DFT results

formula  space group  case  theory  remark  substitutional energy [eV]
cubic BaSi2  P4132  Zn substituting for Si, 1 in 16  MACE-MPA-0 (machine-learned potential)  -  -0.14
Mg4SnSi3N8  C2  Ga substituting for Si (site 2 of 2), 1 in 6  PBEsol+D3(BJ)  doubtful: it includes the strain energy of another functional's geometry  3.87
monoclinic HfO2  P21/c  F substituting for O (4-fold site), 1 in 16  PBEsol  -  2.23
Ag2BiO3  Pc, no. 7  Pd(Ag) (site 1 of 4), 1-in-8 replacement  r²SCAN+D3(BJ)  -  -0.30
pilsenite (Bi4Te3)  R-3m  Se substituting for Te (3-fold site), 1 in 12  PBE+D3(BJ)  -  -0.18
CuAlTe2  I-42d  Mg substituting for Al, 1 in 8  PBEsol  -  -0.25
cubic GaSb  -  Sn(Ga), 1-in-16 replacement  PW91  doubtful: it includes the strain energy of another functional's geometry  0.55
ZrNbC2  R-3m, no. 166  W(Nb), 1-in-7 replacement  MACE-MPA-0 (machine-learned potential)  -  1.13